Computed values

## CsTl2Fe3O6 (P2_1), transition: Néel
HSE06 fit to orders results
Curie–Weiss temperature ΘCW from a spin-model fit to HSE06 energies of magnetic orders: -1420 K

## MnFe6In3GaTiO18 (Pnn2), transition: Curie
HSE06 fit to orders results
Curie–Weiss temperature ΘCW from a spin-model fit to HSE06 energies of magnetic orders: -1101 K